{"compound": "germanium-I(001) surface", "system": "21.3 Å film, hydrogen-capped", "method": "PBE+D3(BJ)", "remark": "doubtful: it includes the strain energy of another functional's geometry", "surface energy relative to the bulk and H2 molecules [J/m²]": 0.791}
{"compound": "SiGe", "space_group": "P-3m1", "system": "(11-20) surface, 5.9 Å film, hydrogen-capped", "method": "PBEsol", "remark": "doubtful: it includes the strain energy of another functional's geometry", "surface energy relative to the bulk and H2 molecules [J/m²]": 0.250}